DFT results

When the Al_Mg defect in orthorhombic magnesium cadmium sulfide Mg2CdS3 in Fdd2, No. 43 (on the 8a site, fractional coordinates 0, 0, 0) is calculated with r2SCAN with HSE06 band edges, the (+/0) charge transition level above the VBM is 3.50 eV and the (+/0) charge transition level below the CBM is 0.07 eV.
We ran r2SCAN on the (10-14) surface of rhombohedral Ba2NF in R-3m, No. 166 (Ba-terminated, with NF beneath, from the bulk band edges) and found that its CBM depth below vacuum is 0.88 eV.